Computed values

| crystal | symmetry | method | result | lab value |
|---|---|---|---|---|
| PtCu2Au7AlO2 | R3m | r2SCAN+rVV10 | net spin moment 0.00 μ_B/atom | - |
| SrCu | P6_3/mmc | DFT-r2SCAN | minimum eigenvalue of the electron-phonon resistivity tensor ρ_e-ph at room temperature 11.55 μΩ·cm | - |
| VCuBe4 | R-3m | DFT-r2SCAN | E_form -0.17 eV/atom | - |
| Rb2AuGaF6 | I4/mmm | DFT-HSE06 | calculated minimum direct band gap 3.93 eV; density 5.09 g/cc; energy relative to competing phases 113 meV atom⁻¹ | - |
| Mg2CdIn | P4/mmm | DFT-r2SCAN | E_form -0.11 eV/atom | - |
| SrBON | P2_1/c | DFT-r2SCAN | effective hole mass m_h* along the direction of largest mass 20.75 m_e; vertical energy spacing from the valence band edge to the next band below 0.05 eV; closest approach in energy of the next band to the lowest conduction band in the vicinity of the CBM 0.51 eV; minimum VB1–VB2 splitting over states near the VBM 0.00 eV; energy separation between the CBM and the opposite-spin conduction band edge 0.00 eV; magnitude of the exchange splitting of the valence band edge 0.00 eV | - |
| monoclinic yttrium niobate | - | DFT-r2SCAN | ε(0) 19.6 | - |
| BaMg2In2 | I4/mmm | DFT-PBEsol | density 4.77 g/cc; electronic DOS g(E_F) 0.47 per eV per atom | - |
| TbAgTe2 | P-42_1m | DFT-r2SCAN | volume 30.0 Å³/atom | - |
| CaMgHg2 | Fm-3m | DFT-r2SCAN | density 8.27 g/cc; energy relative to competing phases -18 meV atom⁻¹; atomization energy per atom 1.64 eV/atom; electronic DOS g(E_F) 0.47 per eV per atom | - |
| PdGeS3 | C2/m | r2SCAN+rVV10, averaged at 300 K | mean hole effective mass m_h* 1.26 m_e | - |
| LiGe | I4_1/a | DFT-HSE06 | density 3.87 g/cc; energy relative to competing phases -20 meV atom⁻¹ | density 3.75 g/cm³ |
| KAcSn2O6 | Cm | DFT-r2SCAN | net spin moment 0.00 μ_B/atom | - |
| LaAlH6 | R-3m | DFT-r2SCAN | density 3.69 g/cc; energy relative to competing phases -52 meV atom⁻¹; atomization energy per atom 3.12 eV/atom | - |
| Ta2Be3B | Pmm2 | DFT-r2SCAN | net spin moment 0.00 μ_B/atom | - |
| Cs2GeSbAs | C2/m | DFT-HSE06 | calculated minimum direct band gap 1.46 eV | - |